rhombohedral YGaO3 (R-3c) was studied in SevenNet-l3i5 (machine-learned potential), where its volume per atom equals 11 Å3/atom.